optPBE-vdW run on Ni2TeSe3 [R-3m], sheet, 1 layer finished: vacuum work function = 4.99 eV
hybrid DFT (HSE06) run on Au5Ag6Sn [Immm], (001) surface, 12.3 Å film finished: calculated VBM–CBM gap = 0.00 eV
hybrid DFT (HSE06) run on (100) tetragonal IrSn4 surface [P4/nbm], 9.5 Å slab finished: vacuum work function = 4.31 eV
hybrid DFT (HSE06) run on (100) monoclinic Sc3Zn7Ga2 surface [C2/m], 4.2 Å slab finished: calculated VBM–CBM gap = 0.00 eV
optPBE-vdW run on Sc2Ni2Zn, (010) film, about 8 Å thick (on the ordered crystal's own axes), with Pt for the outermost Ni finished: calculated VBM–CBM gap = 0.00 eV
SCAN run on monoclinic SrPdPO5 [C2/c], neutral interstitial Li (Li_i), 32-site supercell, all Δμ = 0 relative to the elemental phases (remark: doubtful: it includes the strain energy of another functional's geometry) finished: formation energy E_f = -3.11 eV
HSEsol run on (0001) hexagonal Zr3In surface [P63/mmc], 10.3 Å slab finished: calculated VBM–CBM gap = 0.00 eV
r²SCAN+rVV10 run on tetragonal platinous sulfide [P42/m], Co atom occupying a Pt lattice site (CoPt) (site 3 of 3), doped with 6.25% cobalt finished: calculated largest energy gap near the Fermi level = 0.289 eV, calculated energy separation between the highest filled and lowest empty states = 0.289 eV; vs measured: undoped PtS (P42/mmc): optical gap = 0.8 eV (300 K, direct)